DFT results

Crystal  Symmetry  System  Functional  Result  expt.
tetragonal Tl2BrCl  P4/mmm  -  PBEsol  lowest optical phonon at the zone centre (negative if imaginary) 13.25 cm⁻¹; mean electronic relative permittivity 6.264; long-wavelength refractive index (mean over directions) 2.503  -
rock-salt CaS  Fm-3m  at 0.5 GPa  GW (G0W0 from PBE)  computed band gap 4.2 eV  CaS (Fm-3m) at ambient pressure: band gap = 4.4 eV